1. amorphous In₂O₃ (a-In₂O₃), O atom (bonded to 4 In; 3.14 Å from the defect) at an O vacancy holding one H (charge +1; as H on metal; the missing O was bonded to 3 In; nearest metals In at 2.0 Å, In at 2.2 Å, In at 2.5 Å, In at 3.2 Å and In at 3.7 Å): r²SCAN (remark: such values missed their lab check; a learned potential made the glass) electric quadrupole coupling constant C_Q of the O-17 nucleus -2.10 MHz, EFG asymmetry parameter η 0.27